First-principles data

With GGA-PBEsol, we obtain for AuBrCl<sub>3</sub>Na<sub>5</sub> (Cm) a ΔE<sub>mix</sub> vs. C2/m Na<sub>5</sub>AuCl<sub>4</sub> and C2/m Na<sub>5</sub>AuBr<sub>4</sub> of 2.135 meV/atom.